First-principles data

crystal; space group; case; method; remark; result
EuAl2Ga2; I4/mmm; -; r2SCAN; doubtful: it includes the strain energy of another functional's geometry; enthalpy of mixing ΔH_mix from the I4/mmm end members EuGa₄ and EuAl₄ -77.44 meV per atom
Ga₆Te₂SeS₃; -; 2D sheet; PBE; doubtful: the cell and its end members may not have kept one structure; E_mix (reference: Ga₂SeS and Ga₂TeS sheets of the same type) -2.745 meV per atom
α-Ti (0001) surface; P6₃/mmc; 18.3 Å slab; MS2; -; near-Fermi-level density of states (DOS, window half-width ≈ 0.2 eV) 1.208 states/eV per atom
FePtNi (11-20) surface; P3m1; 4.0 Å slab; PBEsol; -; "average nearest-neighbor distance 2.410 Å; film thickness t from the outermost nuclear positions 2.652 Å; min. internuclear distance 2.267 Å"
PtSSe; P2₁/m; -; r2SCAN; doubtful: it includes the strain energy of another functional's geometry; enthalpy of formation -0.44 eV per atom
MoCrAl; I4mm; -; MACE-MPA-0 (machine-learned potential); -; enthalpy of formation -0.11 eV per atom
InTaS₂Se₂; Pm; 2D sheet, 2-layer; LDA; doubtful; E_vac − E_VBM 5.86 eV
monoclinic Li₂SO₄ (1 0 0) surface; -; 8.1 Å slab; MACE-MPA-0 (machine-learned potential); -; specific surface energy 0.29 J m-2
YIrCoSi₂; I-4m2; -; PET-OMat-S (machine-learned potential); without LO-TO splitting; top zone-centre optical mode 447 cm^-1
WMo₂ (10-10) surface; P-3m1; 3.8 Å slab; r2SCAN; doubtful: it includes the strain energy of another functional's geometry; specific surface energy 3.22 J m-2
CdMnBr₂Cl₂; -; 2D sheet; rSCAN; -; E_vac − E_VBM 6.70 eV
SiO₂; C2; neutral silicon-site vacancy (V_Si) (site 1 of 2), 36-atom host supercell, O-rich regime; PBE; doubtful: it includes the strain energy of another functional's geometry; defect formation energy 5.04 eV